Calculated properties

ScCo6Zn6 (space group Immm) was studied in DFT-r2SCAN, where its shortest Co–Co distance equals 2.42 Å, its NN Co–Zn separation equals 2.48 Å and its NN Sc–Zn separation equals 2.80 Å.
tetragonal Ta₄Pt₅Sn₅ (space group #82) was studied in r2SCAN shifted to the HSE06 gap, where its n(0) equals 4.07, its ion-clamped dielectric constant equals 16.5, its index of refraction at 589 nm equals 6.14, its optical birefringence (λ → ∞) equals 0.007, its birefringence (λ = 589 nm) equals 0.500 and its absorption threshold for vertical transitions at α = 1 μm⁻¹ equals 1.92 eV.
orthorhombic Cs₂TlSb (space group #44) was studied in r2SCAN+rVV10, where its electron DOS effective mass equals 2.0 m0, its effective density of states for electrons at T = 300 K equals 6.9e+19 per cm³, its energy difference between the first and second conduction bands equals 1.29 eV, its hole effective mass equals 0.99 m0, its density-of-states mass md* for holes equals 2.0 m0 and its valence band effective density of states Nv at 300 K equals 7.2e+19 per cm³.
Li4SnIrO6 (space group C2) was studied in DFT-HSE06, where its computed energy band gap equals 1.71 eV.
Within r2SCAN+rVV10, tetragonal CaLa₂Se₄ (space group #122) is found to have a C11 of 124 GPa, a C12 of 28.6 GPa, a C13 of 34.6 GPa, a C33 of 114 GPa, a C44 of 27.8 GPa and a C66 of 27.8 GPa.
Within r2SCAN+rVV10, triclinic C₁₀H₂₆Cl₂N₆NiO₈ (space group #2) is found to have a per-atom electron population of the occupied C(2p) states of 2.4, a carbon 2p band centre (filled states only, valence band top at zero) of -5.72 eV, a per-atom electron population of the occupied O(2p) states of 4.9, an oxygen 2p band centre (filled states only, valence band top at zero) of -4.58 eV, a per-atom electron population of the occupied Cl(3p) states of 5.7 and a chlorine 3p band centre (filled states only, valence band top at zero) of -1.68 eV.
Within r2SCAN+rVV10, monoclinic FrCuAu₂S₂ (space group #12) is found to have an effective mass of electrons of 0.34 m0.
Within DFT-r2SCAN, tetragonal Ca₂MgIr₄Ga₃ (space group #115) is found to have a DOS at EF of 0.31 per eV per atom.